Simulation summary

diffusion of Re through the fcc Ir lattice; r2SCAN (remark: this method missed its lab check); E(substitutional Re) − E(most stable Re state there): 0.00 eV